Formula	Case	Method	Remark	Result
H$_{2}$O* → OH* + H* on Mo(110)	-	RPBE//rev-vdW-DF2	-	activation barrier from the adsorbed reactant 0.54 eV; energy of the transition state relative to the gas-phase reactant 0.25 eV
splitting of surface-bound Ta(NH)Cl$_{5}$ into surface-bound TaCl$_{5}$ and NH on the nitrogen-terminated (10$\bar{1}$1) face of the epsilon phase of TaN	-	optB88-vdW//rev-vdW-DF2	the same calculation in rev-vdW-DF2 missed its lab check; further bonds break past the saddle	activation barrier from the adsorbed reactant 1.58 eV
the reaction SiH2F2* → SiH2F* + F* on Mo/Si-terminated tetragonal MoSi2(110)	-	RPBE//rev-vdW-DF2	it probably has a faster way to split	activation barrier from the adsorbed reactant 0.81 eV; energy of the transition state relative to the gas-phase reactant 0.25 eV
reaction IrCl* → Ir* + Cl* on Ir(111) precovered with 7.8 CO per nm²	1.03 nm² surface supercell	RPBE//rev-vdW-DF2	the layer rearranges into a higher form than its reference, and a lower one may exist	activation barrier from the adsorbed reactant 1.87 eV; reverse activation barrier from the separately adsorbed products 0.74 eV; energy of the transition state less that on the clean surface, both relative to the gas 1.54 eV
reaction Ru(EtCp)* → Ru* + (EtCp)* on Ru/Si-terminated CsCl-type RuSi(110)	-	RPBE//rev-vdW-DF2	-	activation barrier from the adsorbed reactant 2.59 eV
CHCHCHCC* dissociation into CHCHCH* and C2* on the Al-terminated θ-CuAl$_{2}$(001) surface	-	optB88-vdW//rev-vdW-DF2	the same calculation in rev-vdW-DF2 missed its lab check	activation barrier from the adsorbed reactant 0.89 eV
the reaction Al(CH2CHCH2)I2* → Al(CH2CHCH2)I* + I* on Al/Ir-terminated IrAl(110)	-	optB88-vdW//rev-vdW-DF2	the same calculation in rev-vdW-DF2 missed its lab check	activation barrier from the adsorbed reactant 0.18 eV; energy of the transition state relative to the gas-phase reactant -3.37 eV
surface reaction TiNI(ads) → TiI(ads) + N(ads) on TiN(100) with mixed N/Ti termination	-	RPBE//rev-vdW-DF2	-	activation barrier from the adsorbed reactant 3.29 eV
reaction Ti(N(CH3)2)2* → Ti(N(CH3)2)* + N(CH3)2* on Al-terminated γ-TiAl(110)	-	optB88-vdW//rev-vdW-DF2	the same calculation in rev-vdW-DF2 missed its lab check	activation barrier from the adsorbed reactant 1.17 eV
the reaction CH3N* → CH2N* + H* on Al-terminated Al3Ti(110)	-	RPBE//rev-vdW-DF2	-	activation barrier from the adsorbed reactant 1.25 eV
AlH(CH$_{3}$)Br(ads) → Al(CH$_{3}$)Br(ads) + H(ads) on Al-terminated Al$_{3}$Ta(110)	-	r2SCAN+rVV10//rev-vdW-DF2	the same calculation in rev-vdW-DF2 missed its lab check; the top lies below the separated reactants or products	activation barrier from the adsorbed reactant 0.51 eV; energy of the transition state relative to the gas-phase reactant -1.75 eV
BH$_{2}$F* → BH$_{2}$* + F* on W(110)	-	r2SCAN+rVV10//rev-vdW-DF2	the same calculation in rev-vdW-DF2 missed its lab check	activation barrier from the adsorbed reactant 0.50 eV; energy of the transition state relative to the gas-phase reactant -2.03 eV